Calculations on La2Pd2Sn [Immm, #71] with HISS+SOC yield an atomic volume of 24.5 A^3/atom.
Calculations on WO3 [Pm-3m, #221] (+1.2% biaxial strain in the (111) plane) with r²SCAN (remark: without LO-TO splitting) yield a highest optical phonon frequency at Γ of 574 cm^-1.
With r²SCAN, we obtain for Ca4Si2Se7S [Pm, #6] (-0.8% biaxial strain in the (100) plane) a low-frequency dielectric constant of 12.5.
With DFT-LDA, we obtain for Sr3Hg2Mg2P4 [P-3m1, #164] an atomic volume of 23.3 A^3/atom.
Calculations on NiAl2S4 [C2/m, #12] with PBEsol+DMFT yield a calculated energy band gap of 1.93 eV.
With LAK, we obtain for Ba2ZnCd [P4/mmm, #123] an E_form of -0.26 eV per atom.
With N12, we obtain for CsRbGe2F6 [Pm, #6] an atomic volume of 21.8 A^3/atom.
Calculations on Cd2B [P-3m1] (on the lattice of Mg2B) with DFT-LDA yield a density of states N(E) averaged over approximately EF ± 0.2 eV of 0.314 states/eV per atom.
With r²SCAN, we obtain for InAl5P4As2 [P3m1, #156] (remark: without LO-TO splitting) a highest optical phonon frequency at Γ of 469 cm^-1.
Calculations on SrMg3SnN4 [Cm, #8] with SevenNet-0 (machine-learned potential) yield an atomic volume of 14.6 A^3/atom.
Calculations on Ti3Te4 [R-3m, #166] with rVV10 yield an E_form of -0.45 eV per atom.
With DSH, we obtain for HfZrS3Se [Pm] a calculated direct gap Eg,dir of 1.898 eV.
Calculations on CuYCl4 [I-4, #82] with r²SCAN+D3(BJ)+SOC yield a calculated energy band gap of 3.17 eV.
With r²SCAN, we obtain for InGaAl2O6 [R3m, #160] a lowest q = 0 optical phonon frequency ν_opt (minus sign if imaginary) of 100.4 cm^-1, a mean clamped-ion dielectric constant of 3.585, a mean long-wavelength refractive index of 1.893 and a birefringence (ne − no) of -0.038.
With MACE-MPA-0 (machine-learned potential), we obtain for Cu3In2Ge [P6/mmm] (remark: without LO-TO splitting) a highest optical phonon frequency at Γ of 215 cm^-1.
With MACE-MPA-0 (machine-learned potential), we obtain for SrOsRuO6 [P312, #149] (remark: without LO-TO splitting) a highest optical phonon frequency at Γ of 584 cm^-1.